At the r²SCAN level, the (010) surface of La4Ni3O10 (Cmce) (ending in O over La) shows a Δz of surface O (positive away from the slab center) of -0.04 Å.
At the r²SCAN level, the (001) surface of CaNiZnSi2 (I-4m2) (ending in half a plane of Ca over Si) shows a Δz of surface Ca (positive away from the slab center) of -0.25 Å.
According to r²SCAN, the (110) face of SmCu2In intermetallic (Fm-3m) (SmCu2In-terminated, with SmCu2In beneath) has a Δz of surface Sm (positive away from the slab center) of 0.22 Å, a Δz of surface Cu (positive away from the slab center) of -0.14 Å and a Δz of surface In (positive away from the slab center) of -0.07 Å.
According to r2SCAN+rVV10, the (110) face of Ba3S4I2 (C2/c) (I-terminated, with S beneath) has a Δz of surface I (positive away from the slab center) of 0.02 Å.
According to r2SCAN+rVV10, the (110) surface of C6H4Cl3CsN2O3 (P21/m) (ending in half a plane of H over 2 H, N, O, half a plane of H and OCl) has a Δz of surface H (positive away from the slab center) of -0.08 Å.
At the r²SCAN level, the (010) surface of BiInO4 (P2/c) (ending in 2 O over In) shows a Δz of surface O (positive away from the slab center) of 0.04 Å.
According to r²SCAN, the (010) face of SrAu3In3 intermetallic (Pmmn) (terminated by half a layer of SrAuIn, with In beneath) has a Δz of surface Sr (positive away from the slab center) of -0.44 Å, a Δz of surface Au (positive away from the slab center) of -0.28 Å and a Δz of surface In (positive away from the slab center) of -0.22 Å.
At the r²SCAN level, the (010) face of H-type lanthanum disilicate (P-1) (O-terminated, with SiO beneath) shows a Δz of surface O (positive away from the slab center) of 0.24 Å.
At the r²SCAN level, the (110) surface of TiTa5C3 (C2/m) (ending in Ta over Ta, 2 C, Ta, Ta and Ti) shows a Δz of surface Ta (positive away from the slab center) of -0.17 Å.
At the r²SCAN level, the (210) face of celestine (strontium sulfate) (Pnma) (O-terminated, with O and SrSO2 beneath) shows a Δz of surface O (positive away from the slab center) of 0.22 Å.
At the r2SCAN+rVV10 level, the (100) face of Ca2GaGeP (P21/m) (CaP-terminated, with Ca beneath) shows a Δz of surface P (positive away from the slab center) of 0.16 Å and a Δz of surface Ca (positive away from the slab center) of -0.27 Å.
At the r²SCAN level, the (001) face of lanthanum palladium arsenide LaPd2As2 (I4/mmm) (terminated by half a layer of La, with As beneath) shows a Δz of surface La (positive away from the slab center) of -0.43 Å.
At the r2SCAN+rVV10 level, the (100) face of thallium palladium selenide Tl2PdSe2 (Pbam) (Se-terminated, with Tl beneath) shows a Δz of surface Se (positive away from the slab center) of -0.07 Å.
At the r²SCAN level, the (01-12) face of Y2Mg17 intermetallic (R-3m) (terminated by half a layer of Mg, with 3 Mg and 3 Mg beneath) shows a Δz of surface Mg (positive away from the slab center) of -0.12 Å.
According to r²SCAN, the (10-12) surface of Al5C3N (P63/mmc) (ending in half a plane of Al over Al, half a plane of N, C, half a plane of Al and Al) has a Δz of surface Al (positive away from the slab center) of -0.28 Å.
According to r2SCAN+rVV10, the (210) face of Ba2As2S5 (Pca21) (terminated by half a layer of As2S10, with AsS beneath) has a Δz of surface As (positive away from the slab center) of -0.33 Å.
According to r²SCAN, the (10-10) face of holmium oxysulfide (P-3m1) (terminated by half a layer of S, with HoO beneath) has a Δz of surface S (positive away from the slab center) of 0.06 Å.
At the r²SCAN level, the (11-1) face of bismuth ruthenium oxide BiRuO4 (C2/c) (O-terminated, with half a layer of Bi and O beneath) shows a Δz of surface O (positive away from the slab center) of -0.07 Å.
At the r2SCAN+U+rVV10 level, the (21-30) face of cesium nickel chloride (P63/mmc) (Cl-terminated, with Cl, Cs and Cl beneath) shows a Δz of surface Cl (positive away from the slab center) of -0.06 Å.
According to r²SCAN, the (0001) face of ilmenite-type lithium niobate (Li-terminated, with 3 O beneath) has a Δz of surface Li (positive away from the slab center) of -0.54 Å.
According to r²SCAN, the (110) surface of Ge3Sb4O12 (I-43d) (ending in O over half a plane of Sb, O and Ge) has a Δz of surface O (positive away from the slab center) of -0.29 Å.
At the r2SCAN+rVV10 level, the (101) face of barium arsenide Ba2As (I4/mmm) (terminated by half a layer of Ba, with As beneath) shows a Δz of surface Ba (positive away from the slab center) of 0.83 Å.
According to r2SCAN+rVV10, the (20-1) face of C12H8FeN10 (C2/m) (H-terminated, with H (out of NH), C, C (out of CH), H, half a layer of C, C, H (out of CH), N, N, N (out of NH), 2 C, 2 N and Fe beneath) has a Δz of surface H (positive away from the slab center) of -0.03 Å.
At the r²SCAN level, the (131) face of MnAl2 intermetallic (Cmcm) (MnAl2-terminated, with MnAl2 beneath) shows a Δz of surface Al (positive away from the slab center) of 0.13 Å and a Δz of surface Mn (positive away from the slab center) of -0.03 Å.